{"formula": "In2GeSiO7", "sg": "Cm", "case": "neutral Ge vacancy, 44-atom cell, from the pure elements", "xc": "r2SCAN", "energy of formation [eV]": 11.94}
{"formula": "Co4N", "sg": "Pm-3m", "case": "Mg substituting for Co (12-fold site), 3.12% Mg", "xc": "r2SCAN", "density of states within about 0.4 eV of the Fermi energy [states/eV per atom]": 0.841, "spin polarization ratio near the Fermi energy [%]": -77.29, "net spin magnetic moment per cell [Bohr magnetons]": 51.35, "largest local spin magnetic moment μ_spin [Bohr magnetons]": 2.110}
{"formula": "Hf6C5O(010) slab", "sg": "C2/m", "case": "9.8 Å thin film", "xc": "PBEsol", "γ_surf [J m⁻²]": 4.39}
{"formula": "Cs2PdAuO4", "sg": "Amm2", "case": "neutral Pd_i defect, 32-atom host supercell, chemical potentials taken from the elemental phases", "xc": "r2SCAN", "energy of formation [eV]": 0.33}
{"formula": "Sn3PtS8", "sg": "P2/m", "case": "2D sheet, 2 ML", "xc": "MS-PBEl", "EA [eV]": 4.51}
{"formula": "YLuS3", "sg": "Cmcm", "xc": "HSE06", "formation enthalpy [eV atom⁻¹]": -2.30}
{"formula": "Mg5ZnN4", "sg": "Pmmn", "case": "P_N defect (6-fold site), substituted fraction x = 1/16", "xc": "r2SCAN+D3(BJ)", "computed largest gap near EF [eV]": 1.374, "computed HOMO-LUMO gap [eV]": 1.374}
{"formula": "CaNbO3(11-20) slab", "sg": "R3c", "case": "5.6 Å thin film", "xc": "r2SCAN", "mean nearest-neighbor separation [angstrom]": 1.982, "film thickness t from the outermost nuclear positions [angstrom]": 4.784, "shortest interatomic contact [angstrom]": 1.851}
{"formula": "HfSn4S9Se", "sg": "Cm", "xc": "HSEsol", "computed energy band gap [eV]": 1.34}
{"formula": "tetragonal perovskite SrHfO3", "case": "Bi_Hf defect, substituted fraction x = 1/8", "xc": "HSE06", "remark": "doubtful: it includes the strain energy of another functional's geometry", "energy of substitution [eV]": 9.59}
{"formula": "D022 NbPd3", "sg": "I4/mmm", "case": "Pb_Nb defect, substituted fraction x = 1/9", "xc": "PBEsol", "density of states within about 0.4 eV of the Fermi energy [states/eV per atom]": 0.493}
{"formula": "SrIn5", "sg": "P6/mmm", "case": "neutral O_i defect, simulation box of 36 atoms", "xc": "HSE06", "remark": "doubtful", "density of states within about 0.4 eV of the Fermi energy [states/eV per atom]": 0.427}